gas-phase ligand exchange Ru(acac)2(CO)2 + SiH(CH3)3 → RuH(acac)(CO)2 + Si(CH3)3(OC(CH3)(CHC(CH3)(O))), acac: acetylacetonate by ωB97X-D3(BJ) => Ru–O interatomic distance for the bond that reacts in the first reactant 2.05 Å, Mayer bond order (MBO) of the reactive Ru–O bond in the first reactant 0.96, Hirshfeld atomic charge on ruthenium in reactant 1 0.45 e, separation between the Si and H atoms of the second reactant's reacting bond 1.49 Å, Mayer bond order of the second reactant's reacting silicon–hydrogen bond 0.94, Si Hirshfeld charge (reactant 2) 0.36 e
reactant complex of the gas-phase reaction Ru(cymene) + Si(OH)3(Si(OH)3) → Ru(Si(OH)3)2(cymene), triplet; second reactant: a molecular model of an oxygen vacancy, which is an Si-Si bond; surface modeled: silica; cymene: p-cymene by ωB97X-D3(BJ) => Ru–O distance for the extra bond between the two reactants 2.25 Å, Mayer bond order for the additional inter-reactant Ru-O bond 0.24, Hirshfeld fragment charge (first reactant) 0.07 e, integrated spin density on the atoms of reactant 1 1.86
gas-phase reaction RuOF$_{4}$ + HCOOH → RuO(HCOO)F$_{3}$ + HF by ωB97X-D3(BJ) => newly formed Ru–O bond distance in product 1 2.10 Å, Mayer bond order of the first product's new ruthenium–oxygen bond 1.13, partial atomic charge (Hirshfeld) on Ru in product 1 0.95 e, H-F bond length in the second product (bond formed by the reaction) 0.93 Å, H–F Mayer bond order in the second product (new bond) 0.97